{"formula": "KMgSb", "sg": "P4/nmm", "xc": "r2SCANh", "ΔEf [eV per atom]": -0.78}
{"formula": "Cl4Gd2O", "sg": "P2_1/m", "xc": "r2SCAN+rVV10", "ΔEf [eV per atom]": -2.97}
{"formula": "Cs2HgF4", "sg": "I4/mmm", "xc": "r2SCAN meta-GGA", "ΔEf [eV per atom]": -2.41}
{"formula": "BaMg2P2", "sg": "I4/mmm", "xc": "LAK", "ΔEf [eV per atom]": -1.06}